Calculated properties

## amorphous GeSe, one H2O molecule
transition-state theory on PBE0-D3(BJ) on r²SCAN+rVV10 geometries results
remark: not checked against measurements; a learned potential made the glass; uncertain by an order of magnitude or more; a real film may be far more permeable; in some cells a lower path may be missing, or what the saddle joins is unconfirmed, or the barrier is only a lower bound for its path
log10 of the permeability in mol/(m s Pa) (dilute gas, 200 °C, median over 5 cells): -23.8
log10 of the permeability in mol/(m s Pa) (dilute gas, 400 °C, median over 5 cells): -21.5

## amorphous Ga-Zn oxide (Ga:Zn = 2:1), O atom (bonded to 3 Ga at 1.86 to 1.90 Å) (the higher in coupling of 2 such), defect-free, quenched sample 6
LAK on r²SCAN geometries results
remark: such values missed their lab check; a learned potential made the glass
quadrupole coupling C_Q of ¹⁷O: 5.85 MHz

## gas-phase ligand exchange Rh(C2H4)2(acac) + AlCl3 → Rh(C2H4)2Cl + Al(acac)Cl2, acac: acetylacetonate
ωB97M-V//ωB97X-D3(BJ) results
Eckart tunneling factor at the highest transition state (100 °C): 1
Eckart tunneling factor at the highest transition state (200 °C): 1
Eckart tunneling factor at the highest transition state (300 °C): 1
Eckart tunneling factor at the highest transition state (400 °C): 1

## zinc-blende SiGe [F-43m], Au on Si's site, an ordered alloy, charge +1, spin 1, about C1 symmetry, nucleus: Si with 4 Ge at 2.38 to 2.41 Å, 3.96 Å from the atom with the most spin, mean of 2 alike
r²SCAN on HSE06 geometries results
remark: the ground state is unsure; the isotropic part lacks core polarization
isotropic ²⁹Si hyperfine coupling a: -7.86 MHz
axial ²⁹Si hyperfine coupling b (A∥ = a + 2b): -2.07 MHz

## amorphous SiO2 with 1.4 free OH per nm², etch step (*O)Si(OH)3 + H2O(g) + H2O(g) → *OH + H2O(g) + Si(OH)4(g) (H2O breaking the last Si-O back bond, with a second H2O as the proton's relay; once the site has reacted with 2 H2O), at the Si that starts bonded to O at 1.62, O at 1.63, O at 1.63 and O at 1.64 Å, whose 1.64 Å bond breaks, 1.45 nm² cell
transition-state theory on HSE06-D3(BJ)//r²SCAN+rVV10 results
remark: r2SCAN+rVV10 missed its lab check on barriers; a higher saddle may lie on the way; one patch of a glass that a learned potential made; one site of one small amorphous model; the barrier may be largely the molecule's release from another site; the products lie above the transition state; the surface is metastable, as it has a lower form
log10 of the rate constant of crossing the barrier in s⁻¹ (from the adsorbed state, 25 °C): -25.4
log10 of the rate constant of crossing the barrier in s⁻¹ (from the adsorbed state, 250 °C): -8.8
log10 of the rate constant of crossing the barrier in s⁻¹ (from the adsorbed state, 600 °C): 0.0

## atomic Si on the N-terminated ε-TaN(10-11) surface, 1.2 Si atoms/nm², most stable site
BEEF-vdW on rescaled rev-vdW-DF2 geometries results
remark: the same calculation in rev-vdW-DF2 missed its lab check on pure metals
adsorption energy (Si taken from solid Si, negative if exothermic): -0.31 eV

## Si(110):H with one H on every top-layer Si atom, after uptake of 1.6 HF per nm², 1.25 nm² cell
r²SCAN+rVV10 results
remark: a rebuilt layer, which a real surface needn't reach
mean Bader charge before the modification (surface Si bonded to 1 H of the added atoms): 0.67 e
mean Bader charge after the modification (surface Si bonded to 1 H of the added atoms): 1.36 e

## Si₂Cl₆* → 2 SiCl₃* step on the Co/Si-terminated CoSi(100) surface at a precoverage of 2.6 CH₂CHCH₂ per nm², 1.17 nm² cell
harmonic transition-state theory on RPBE//rev-vdW-DF2 results
remark: may be too fast, as any rise to the separated fragments isn't counted
log10 of the reaction probability per collision from the gas (300 °C, if the layer doesn't block it): -28.0